Computed values

Crystal	System	Functional	Remark	Result
O vacancy near the amorphous HfO₂/amorphous Al₂O₃ interface	d = 4.1 Å from interface 2 into a-HfO₂, local coordination 3 × Hf	HSE06	one site in one model; the glass itself may hold the carrier; a lower structure may be missing; this method missed its lab check	thermodynamic transition level ε(+2/+1) relative to the valence band maximum of amorphous HfO₂ 4.79 eV; energy from the +2/+1 transition level up to the amorphous HfO₂ CBM 0.77 eV; thermodynamic transition level ε(+2/+1) relative to the valence band maximum of amorphous Al₂O₃ 4.53 eV; energy from the +2/+1 transition level up to the amorphous Al₂O₃ CBM 0.91 eV
titanium on the hafnium site near the interface of a-HfO₂ on a-SiO₂	d = 0.4 Å from interface 2 into a-HfO₂, local coordination 7 × O	HISS	one site in one model; the glass itself may hold the carrier; includes a wider rearrangement of the stack; not converged with the cell's size; the same calculation in HSE06 missed its lab check	thermodynamic transition level ε(-3/-4) relative to the valence band maximum of amorphous HfO₂ 5.76 eV
In on Hf's site near the interface of amorphous HfO2 on amorphous InGaZn4O7	0.7 Å into the amorphous HfO2 from interface 1, at a site bonded to 5 O	HSE06	one site in one model; a metastable level; this method missed its lab check	thermodynamic transition level ε(0/-1) relative to the valence band maximum of amorphous HfO₂ 1.16 eV; energy from the 0/-1 transition level up to the amorphous HfO₂ CBM 4.39 eV
an O vacancy near the interface of amorphous HfO2 on monolayer WS2	4.2 Å into the amorphous HfO2 from interface 1, at a site bonded to 3 Hf	HSE06+D3(BJ)	one site in one model; one charge is only metastable; a lower structure may be missing; this method missed its lab check	thermodynamic transition level ε(+2/0) relative to the valence band maximum of amorphous HfO₂ 3.58 eV; energy from the +2/0 transition level up to the amorphous HfO₂ CBM 1.98 eV
an O vacancy near the interface of amorphous HfO2 on amorphous InGaZnO4	0.0 Å into the amorphous HfO2 from interface 1, at a site bonded to 2 Hf + 1 In + 1 Zn	HSE06	one site in one model; one charge is only metastable; includes a wider rearrangement of the stack; not converged with the cell's size; a lower structure may be missing; this method missed its lab check	thermodynamic transition level ε(+2/0) relative to the valence band maximum of amorphous HfO₂ 3.15 eV; energy from the +2/0 transition level up to the amorphous HfO₂ CBM 2.41 eV
an O vacancy near the interface of amorphous HfO2 on amorphous In3GaZn2O8	3.4 Å into the amorphous HfO2 from interface 1, at a site bonded to 3 Hf	HSE06	one site in one model; one charge is only metastable; the defect moves or rebonds away from this site; not converged with the cell's size; a lower structure may be missing; this method missed its lab check	thermodynamic transition level ε(+2/0) relative to the valence band maximum of amorphous HfO₂ 3.95 eV; energy from the +2/0 transition level up to the amorphous HfO₂ CBM 1.60 eV